Calculated properties

crystal, space group, case, theory, remark, result
4H-silicon carbide, P6_3mc, "Pt_i, 4H polytype, charge -1, spin 1/2, about C1 symmetry, nucleus: Si with 4 C at 1.79 to 1.90 Å, 2.75 Å from the atom with the most spin", r²SCAN on HSE06 geometries, the isotropic part lacks core polarization, isotropic hyperfine constant a(²⁹Si) -37.4 MHz; axial spin-dipolar term b of the ²⁹Si A-tensor (A∥ = a_iso + 2b) -0.51 MHz
Si–O bond scission by H2F3⁻(aq) in the As-doped oxide cluster model Si(OH)3-OAs(OH)2, -, "3 further explicit waters, etchant at 1 mol/L, associative path", ωB97M-V/SMD//B3LYP-D4, this method missed its lab check, "relative electronic energy of the pre-reactive complex (separated reactants set to zero) -65.6 kJ/mol; electronic energy ΔE of transition state 1 (hydrogen transfer and Si–F bond formation) referenced to the free reactants -20.3 kJ/mol; electronic energy of the first intermediate (adduct) relative to the separated reactants -59.4 kJ/mol; relative electronic energy of TS2 (H transfer, separated reactants as zero) -43.4 kJ/mol; electronic energy ΔE of intermediate 2 (adduct) referenced to the free reactants -61.9 kJ/mol; E_el(TS3, Si–O breaking and H transfer) − E_el(separated reactants) -54.1 kJ/mol"